Simulation summary

HSE gives a (0001) slab of magnesium bismuthide (R3̄c) (thickness t = 17.2 Å) (remark: doubtful: it includes the strain energy of another functional's geometry) a surface energy of 0.34 J/m².
WC gives a (100) slab of Pd₂HfSi₂ (I4/mmm) (thickness t = 5.8 Å) (remark: doubtful: it includes the strain energy of another functional's geometry) a surface energy of 1.96 J/m².
GGA-PBEsol predicts that a (101̄1) slab of Al₂HfSc₄ (R3̄m) (thickness t = 12.3 Å) has a surface energy of 1.54 J/m².
DFT-LDA gives a (010) slab of HgSbTeI (Cm) (thickness t = 6.4 Å) (remark: doubtful: it includes the strain energy of another functional's geometry) a surface energy of 0.45 J/m².
DFT-LDA predicts that a (110) slab of InAgAu (I4mm) (thickness t = 4.5 Å) (remark: doubtful: it includes the strain energy of another functional's geometry) has a surface energy of 1.08 J/m².
WC gives the (010) surface of Mg4La2PtPd (Amm2) (6.4 Å film) (remark: doubtful: it includes the strain energy of another functional's geometry) a surface energy of 1.17 J/m².
GGA-PBEsol predicts that the (11-20) surface of CaMg2AsSb (P3m1) (6.7 Å film) has a surface energy of 0.79 J/m².
r2SCAN+rVV10 predicts that a (100) slab of Al₄CuNiRu₂ (I4mm) (thickness t = 10.0 Å) (remark: doubtful: it includes the strain energy of another functional's geometry) has a surface energy of 2.35 J/m².
r²SCAN gives a (100) slab of NbTiSb (I4mm) (thickness t = 5.3 Å) a surface energy of 1.84 J/m².
HSE predicts that a (100) slab of Ni₂RhRu (I4̄m2) (thickness t = 5.4 Å) (remark: doubtful: it includes the strain energy of another functional's geometry) has a surface energy of 2.79 J/m².
MACE-MPA-0 (machine-learned potential) gives a (110) slab of Ga₂FeY₈ (C2/m) (thickness t = 14.3 Å) a surface energy of 0.93 J/m².
optPBE-vdW predicts that a (101̄0) slab of Zn₃Ag₃Mg (P6₃/m) (thickness t = 13.0 Å) (remark: doubtful: it includes the strain energy of another functional's geometry) has a surface energy of 0.91 J/m².
r²SCAN gives a (101̄0) slab of cesium calcium iodide (R3̄c) (thickness t = 10.0 Å) a surface energy of 0.19 J/m².
DFT-LDA predicts that a (101̄0) slab of NaClF₂ (R3̄m) (thickness t = 5.4 Å) has a surface energy of 0.47 J/m².
r²SCAN predicts that a (112̄0) slab of Zn₂LaSrSi₂ (P3̄m1) (thickness t = 6.3 Å) has a surface energy of 1.22 J/m².
vdW-DF-C09 gives a (010) slab of ZnCd₄S₄Se (Imm2) (thickness t = 4.1 Å) (remark: doubtful: it includes the strain energy of another functional's geometry) a surface energy of 0.54 J/m².